{"compound": "pseudo-hollandite TlCr5Se8", "method": "DFT-r2SCAN", "magnetic moment [μB/atom]": 1.07}